formula  space group  method  remark  ω$_{max}$(Γ) [cm⁻¹]
PdBa$_{2}$Se  R-3m, No. 166  DFT-PBEsol  without LO-TO splitting  120